Si<sub>3</sub>N<sub>4</sub> (Pmn2<sub>1</sub>) / r²SCAN / magnetization M 0.00 Bohr magnetons per atom
Nb<sub>2</sub>MoO<sub>6</sub> (Pbcn) / r²SCAN / magnetization M 0.00 Bohr magnetons per atom
Ba3ScInN4 (P21/c) / r²SCAN / magnetization M 0.00 Bohr magnetons per atom
TiF<sub>4</sub> (P6<sub>3</sub>/m) / r2SCAN+U+rVV10 / magnetization M 0.00 Bohr magnetons per atom
TlAsO<sub>3</sub> (P2<sub>1</sub>) / r²SCAN / magnetization M 0.00 Bohr magnetons per atom
LiFe<sub>2</sub>Al (I4/mmm) / r²SCAN (remark: the magnetic order is undecided) / magnetization M 0.00 Bohr magnetons per atom
YSc2Ge (P21/m) / r²SCAN (remark: the magnetic order is undecided) / magnetization M 0.00 Bohr magnetons per atom
Li<sub>8</sub>LuScTi<sub>4</sub>Te<sub>13</sub> (P3m1) / r²SCAN (remark: the magnetic order is undecided) / magnetization M 0.15 Bohr magnetons per atom